1. In<sub>2</sub>H<sub>2</sub>I<sub>3</sub>Br [Fmm2]: DFT (LDA) hole conductivity effective mass (directional harmonic mean) 0.425 m_0
2. MoWCdSrO<sub>8</sub> [I-4]: DFT (PBEsol) (remark: doubtful) hole conductivity effective mass (directional harmonic mean) 2.353 m_0
3. Sc<sub>2</sub>AsPSe<sub>6</sub>Te<sub>2</sub> [P1]: DFT (PBEsol) hole conductivity effective mass (directional harmonic mean) 0.530 m_0, G<sub>VRH</sub> 13.75 GPa, E<sub>Hill</sub> 33.13 GPa, ν<sub>VRH</sub> 0.204, speed of sound (longitudinal, polycrystalline) 2.793 km/s
4. AuAlO2 [Pna21]: DFT (PBEsol) hole conductivity effective mass (directional harmonic mean) 1.750 m_0, G<sub>VRH</sub> 26.70 GPa, E<sub>Hill</sub> 73.26 GPa, ν<sub>VRH</sub> 0.372, speed of sound (longitudinal, polycrystalline) 4.108 km/s